crystal  symmetry  system  functional  remark  result
Mg2B(11-20) slab  #164  9.4 Å film  rVV10  -  near-Fermi-level density of states (DOS, window half-width ≈ 0.2 eV) 0.422 states/eV per atom
CuAu2Te4  C2/m  -  HSE06  -  near-Fermi-level density of states (DOS, window half-width ≈ 0.2 eV) 0.391 states/eV per atom
Y5PtS4(1 0 0) slab  #139  5.9 Å film  HSE06  -  near-Fermi-level density of states (DOS, window half-width ≈ 0.2 eV) 0.462 states/eV per atom
Sc3PdGa2  #123  -  r²SCAN  -  near-Fermi-level density of states (DOS, window half-width ≈ 0.2 eV) 0.394 states/eV per atom
HfAu4Ga  -  (100)-oriented film, about 7 Å thick ({110} on the underlying tetragonal axes)  PBEsol  doubtful  near-Fermi-level density of states (DOS, window half-width ≈ 0.2 eV) 0.445 states/eV per atom
MnFeGe  Pmmn  (010) surface, 5.7 Å film  r²SCAN  -  near-Fermi-level density of states (DOS, window half-width ≈ 0.2 eV) 0.511 states/eV per atom; DOS spin polarization near EF -13.68 %; largest local magnetic moment (spin contribution) 4.047 Bohr magnetons
Ag4Cu  C2/m  (001) surface, 11.4 Å film  PBEsol  -  near-Fermi-level density of states (DOS, window half-width ≈ 0.2 eV) 0.301 states/eV per atom
PdAu2Al6(0 0 1) slab  #71  19.0 Å film  optB86b-vdW  -  near-Fermi-level density of states (DOS, window half-width ≈ 0.2 eV) 0.415 states/eV per atom
Mg2Pd4AuBi  R-3m  -  r2SCAN+SOC  -  near-Fermi-level density of states (DOS, window half-width ≈ 0.2 eV) 0.365 states/eV per atom
WPt2Ni2(1 0 0) slab  #12  9.0 Å film  PBEsol  -  near-Fermi-level density of states (DOS, window half-width ≈ 0.2 eV) 0.895 states/eV per atom
BaRh2In(10-10) slab  #194  12.0 Å film  optB88-vdW  -  near-Fermi-level density of states (DOS, window half-width ≈ 0.2 eV) 0.718 states/eV per atom
YPt4Ge  -  (001) film, about 14 Å thick (on the ordered crystal's own axes), with La for the outermost Y  WC  -  near-Fermi-level density of states (DOS, window half-width ≈ 0.2 eV) 0.400 states/eV per atom
LiCeCu2P2  -  (11-20)-oriented film, about 8 Å thick  PBEsol  doubtful  near-Fermi-level density of states (DOS, window half-width ≈ 0.2 eV) 1.358 states/eV per atom
Zr8CN2(0 0 1) slab  #12  4.9 Å film  vdW-DF2  -  near-Fermi-level density of states (DOS, window half-width ≈ 0.2 eV) 1.073 states/eV per atom
Ce2Pd2Cd  -  (100)-oriented film, about 12 Å thick, with La for the outermost Ce  PBEsol  -  near-Fermi-level density of states (DOS, window half-width ≈ 0.2 eV) 2.207 states/eV per atom; DOS spin polarization near EF 43.85 %; largest local magnetic moment (spin contribution) 0.411 Bohr magnetons
W2Al  P-3m1  (11-20) surface, 6.6 Å film  PBEsol  -  near-Fermi-level density of states (DOS, window half-width ≈ 0.2 eV) 0.654 states/eV per atom